Simulation summary

crystal, space group, method, calculated minimum direct band gap [eV]
Zn3S2Te, I-4m2, DD-RSH-CAM, 2.475